Computed values

crystal	case	functional	remark	E$_{th}$ for recoil ejection [eV]	ratio of threshold recoil energy to frozen-atom removal energy
(2×1)-reconstructed silicon (100) surface with one hydrogen atom bonded to each dimer atom	recoil ejection of Si from the surface, kick along the outward normal to the Si atom, which has 4 Si-Si bonds to the surface and lies 2.61 Å below the highest atom, 1.18 nm² cell at 0 K	r²SCAN molecular dynamics	this method missed its lab check on differences between elements' cohesive energies; it passes close to another atom	12.0	1.32